Calculated properties

- K2Dy4Cu4S9 in C2/m, #12: HSE06 (remark: 4f levels left out) theoretical smallest valence-to-conduction band separation at the same k-point 1.99 eV, theoretical band gap in the presence of spin-orbit coupling 1.77 eV
- Ra3Y(BO3)3 in R-3, #148: HSE06 theoretical smallest valence-to-conduction band separation at the same k-point 5.82 eV, theoretical band gap in the presence of spin-orbit coupling 5.72 eV
- CuGeAsTe in I212121: HSE06 theoretical smallest valence-to-conduction band separation at the same k-point 0.49 eV, theoretical band gap in the presence of spin-orbit coupling 0.35 eV
- orthorhombic PdSe2: HSE06 theoretical smallest valence-to-conduction band separation at the same k-point 1.24 eV
- SnSb4Se7 in P-3m1, #164: HSE06+D3 theoretical smallest valence-to-conduction band separation at the same k-point 0.06 eV, theoretical band gap in the presence of spin-orbit coupling 0.08 eV, mass density 6.28 g cm⁻³, decomposition energy (negative if stable) 26 meV atom⁻¹
- NaCl-type CaTe: HSE06 theoretical smallest valence-to-conduction band separation at the same k-point 3.51 eV
- CaCdSeS in P3m1: HSE06 theoretical smallest valence-to-conduction band separation at the same k-point 1.68 eV, theoretical band gap in the presence of spin-orbit coupling 1.65 eV
- PbBiVO5 in P-1: HSE06 theoretical smallest valence-to-conduction band separation at the same k-point 4.06 eV
- AlAs: r2SCANh theoretical smallest valence-to-conduction band separation at the same k-point 3.15 eV, theoretical band gap in the presence of spin-orbit coupling 2.16 eV, mass density 3.71 g cm⁻³, decomposition energy (negative if stable) -656 meV atom⁻¹; vs experimental value: smallest direct gap 3.02 eV (298 K, at zone centre), band gap 2.15 eV (zincblende, 298 K), density 3.76 g/cm³ (zincblende)
- AgCuZnGeTe4 in I-4, #82: HSE06 theoretical smallest valence-to-conduction band separation at the same k-point 0.37 eV, theoretical band gap in the presence of spin-orbit coupling 0.13 eV
- Cu3VTe2Se2 in Cmm2, #35: HSE06 theoretical smallest valence-to-conduction band separation at the same k-point 1.54 eV, theoretical band gap in the presence of spin-orbit coupling 1.13 eV
- Mg5Se4S in Cmc21: HSE06 theoretical smallest valence-to-conduction band separation at the same k-point 3.69 eV, mass density 3.05 g cm⁻³, decomposition energy (negative if stable) 6 meV atom⁻¹
- LiSrP in P63/mmc: HSE06 theoretical smallest valence-to-conduction band separation at the same k-point 2.17 eV, theoretical band gap in the presence of spin-orbit coupling 2.05 eV, mass density 3.15 g cm⁻³, decomposition energy (negative if stable) -65 meV atom⁻¹
- SrPd3O6 in Cmmm, #65: HSE06 theoretical smallest valence-to-conduction band separation at the same k-point 1.08 eV
- Mn5Si3O12 in C2/c, #15: HSE06 theoretical smallest valence-to-conduction band separation at the same k-point 2.76 eV
- β-VTeO4: r2SCANh theoretical smallest valence-to-conduction band separation at the same k-point 2.99 eV, mass density 4.98 g cm⁻³, decomposition energy (negative if stable) 5 meV atom⁻¹
- NaAgGeO3 in P2_12_12_1, #19: HSE06 theoretical smallest valence-to-conduction band separation at the same k-point 3.13 eV, theoretical band gap in the presence of spin-orbit coupling 2.82 eV
- Ti4SnO10 in P-1: HSE06 theoretical smallest valence-to-conduction band separation at the same k-point 3.45 eV
- Li8Nb2O9 in P-1, #2: HSE06 theoretical smallest valence-to-conduction band separation at the same k-point 5.04 eV, theoretical band gap in the presence of spin-orbit coupling 5.02 eV, mass density 3.58 g cm⁻³, decomposition energy (negative if stable) -12 meV atom⁻¹
- ilmenite-type ZnTiO3 in R-3, #148: HSE06 theoretical smallest valence-to-conduction band separation at the same k-point 4.77 eV; vs experimental value: band gap 3.06 eV
- CsDyBeTe3 in Cmcm, #63: HSE06 (remark: 4f levels left out) theoretical smallest valence-to-conduction band separation at the same k-point 2.09 eV, theoretical band gap in the presence of spin-orbit coupling 1.79 eV
- hexagonal Ge2Sb2Te5 in P-3m1: HSE06 theoretical smallest valence-to-conduction band separation at the same k-point 0.56 eV, theoretical band gap in the presence of spin-orbit coupling 0.22 eV; vs experimental value: optical gap 0.5 eV (hexagonal)
- Pr2Mo3O12 in C2/c, #15: HSE06 (remark: 4f levels left out) theoretical smallest valence-to-conduction band separation at the same k-point 5.01 eV
- VS3 in P2_1/m, #11: HSE06 theoretical smallest valence-to-conduction band separation at the same k-point 1.84 eV